Sn4Ru4Sr3 [I-42m, No. 121], neutral vacancy on the Sn sublattice, 33-atom cell, from the pure elements / PBEsol / formation energy: 3.12 eV
Au2NpSi2 [I4/mmm, No. 139], neutral Au on the Si site, 25-atom cell, from the pure elements / PBEsol+D3(BJ)-ATM (remark: doubtful: it includes the strain energy of another functional's geometry) / formation energy: 0.66 eV
Sc3Y5As8 [R-3m, No. 166], neutral Sc on the Y site (site 2 of 3), 32-atom cell, from the pure elements / HSE06 (remark: doubtful: it includes the strain energy of another functional's geometry) / formation energy: 0.40 eV
In5As2Sb3 [Cm, No. 8], neutral H interstitial, 30-atom cell, from the pure elements / HSE06 (remark: doubtful: it includes the strain energy of another functional's geometry) / formation energy: 1.35 eV
CdCuCsSe2 [C2/m, No. 12], neutral vacancy on the Cs sublattice, 30-atom cell, from the pure elements / LDA (remark: doubtful: it includes the strain energy of another functional's geometry) / formation energy: 3.10 eV
NbPtB [Cmcm], neutral O interstitial, 30-atom cell, from the pure elements / SevenNet-l3i5 (machine-learned potential) / formation energy: 0.06 eV
GaCu2BaS4 [I-42m, No. 121], neutral C interstitial, 32-atom cell, from the pure elements / optPBE-vdW (remark: doubtful: it includes the strain energy of another functional's geometry) / formation energy: 3.00 eV
TaNb3N4 [Amm2], neutral Nb vacancy (site 3 of 3), 24-atom cell, from the pure elements / PBEsol / formation energy: 3.69 eV
V4Ta3HfC8 [Pm, No. 6], neutral vacancy on the C sublattice (site 7 of 8), 32-atom cell, from the pure elements / r2SCAN / formation energy: 0.37 eV
Al3Co [P-1, No. 2], neutral vacancy on the Al sublattice (site 5 of 7), 32-atom cell, Co-rich / HSE06 (remark: doubtful: it includes the strain energy of another functional's geometry) / formation energy: 1.17 eV
NbMnRu2 [P4/mmm], neutral Ru-on-Nb antisite, 32-atom cell, from the pure elements / PET-OMat-S (machine-learned potential) / formation energy: 2.30 eV
ZnPt2Y [P4/mmm, No. 123], neutral Pt on the Y site, 32-atom cell, from the pure elements / OFR2 (remark: doubtful: it includes the strain energy of another functional's geometry) / formation energy: 2.70 eV
Ba3SnO [Imma], neutral O vacancy, 30-atom cell, from the pure elements / HSE06 (remark: doubtful: it includes the strain energy of another functional's geometry) / formation energy: 6.29 eV
Pt5Se8Te2 [P-3m1], neutral Pt interstitial, 45-atom cell, from the pure elements / HSE06+D3(BJ) (remark: doubtful: it includes the strain energy of another functional's geometry) / formation energy: 0.98 eV
Ti2TaB6 [P-31m], neutral Ta vacancy, 54-atom cell, from the pure elements / PBEsol / formation energy: 3.42 eV
Sn2RhNiLa [P4/nmm, No. 129], neutral vacancy on the Rh sublattice, 30-atom cell, from the pure elements / r2SCAN / formation energy: 1.42 eV
TaHf4VC6 [P1, No. 1], neutral vacancy on the Hf sublattice (site 4 of 4), 36-atom cell, from the pure elements / r2SCAN / formation energy: 7.68 eV
AlYSi [I4_1md, No. 109], neutral Si on the Al site, 30-atom cell, from the pure elements / HSE06 (remark: doubtful: it includes the strain energy of another functional's geometry) / formation energy: 0.63 eV
ZnHgCd4Te6 [R3, No. 146], neutral Hg on the Te site (next to 3 Cd and 1 Zn), 24-atom cell, from the pure elements / r2SCAN+SOC (remark: doubtful: it includes the strain energy of another functional's geometry) / formation energy: 2.62 eV
GaNi2Ca2C [Immm, No. 71], neutral vacancy on the C sublattice, 24-atom cell, from the pure elements / PBEsol / formation energy: 0.84 eV
SnAg4Se5 [I4/m, No. 87], neutral Ag on the Sn site, 40-atom cell, from the pure elements / r2SCAN+SOC (remark: doubtful: it includes the strain energy of another functional's geometry) / formation energy: 1.25 eV
ZrCr2Al4 [I4/mmm], neutral Cr-on-Al antisite, 28-atom cell, from the pure elements / r2SCAN / formation energy: 1.06 eV
Ti2MoC2Si [P-6m2], neutral Ti interstitial, 48-atom cell, from the pure elements / r2SCAN-L (remark: doubtful: it includes the strain energy of another functional's geometry) / formation energy: 0.89 eV
Ta2BP [P6_3/mmc, No. 194], neutral vacancy on the Ta sublattice, 32-atom cell, from the pure elements / HSE06 (remark: doubtful: it includes the strain energy of another functional's geometry) / formation energy: 6.44 eV
Si2GeSn [P3m1], neutral Ge vacancy (next to 1 Si and 3 Sn), 36-atom cell, from the pure elements / MACE-MPA-0 (machine-learned potential) / formation energy: 0.88 eV
Zn2PdZr2 [P4/mbm, No. 127], neutral Zn on the Pd site, 30-atom cell, from the pure elements / r2SCAN / formation energy: 0.68 eV
ZnPd6Zr [P4/mmm, No. 123], neutral vacancy on the Zn sublattice, 32-atom cell, from the pure elements / PET-MAD-S 1.6 (machine-learned potential) / formation energy: 2.35 eV
Cd6SSe4Te [Cm], neutral Cd vacancy (site 5 of 6), 36-atom cell, from the pure elements / SevenNet-0 (machine-learned potential) / formation energy: 2.28 eV
T2-Ta5B2Si [I4/mcm, No. 140], neutral vacancy on the Ta sublattice (4-fold site), 32-atom cell, from the pure elements / r2SCAN+rVV10+SOC (remark: doubtful: it includes the strain energy of another functional's geometry) / formation energy: 3.19 eV
Nb2ScBa3O9 [P-3m1, No. 164], neutral vacancy on the Ba sublattice (site 2 of 2), 45-atom cell, from the pure elements / MS-PBEl (remark: doubtful: it includes the strain energy of another functional's geometry) / formation energy: 2.35 eV
ScYAsSe [R3m, No. 160], neutral vacancy on the Sc sublattice, 28-atom cell, from the pure elements / LDA (remark: doubtful: it includes the strain energy of another functional's geometry) / formation energy: 3.42 eV
InCuPdRh [F-43m, No. 216], neutral vacancy on the In sublattice, 32-atom cell, from the pure elements / r2SCAN (remark: doubtful) / formation energy: 3.68 eV